Calculated properties

Within r2SCAN, full-Heusler Co2MnSi (under biaxial strain of +1.5% in the (110) plane) is found to have an average DOS within approximately ±0.2 eV of the Fermi level of 0.288 states/eV per atom, a ⟨v_F⟩ of 5.520 10⁵ m/s, a spin polarization P close to the Fermi level of 97.12 %, a maximum site-projected spin moment of 3.177 μB, an elastic strain energy of 6.917 meV atom⁻¹ and a mean biaxial stress (tension positive) of 6.571 GPa. Measurements on unstrained Co2MnSi (Heusler, Fm-3m) find an ordered moment of 3.57 μB (for Mn). Within PET-OMAD-S (machine-learned potential), PbCdSTe in P3m1 is found to have a minimum optical phonon frequency ω_min at the Γ point (imaginary modes negative) of 14.19 1/cm.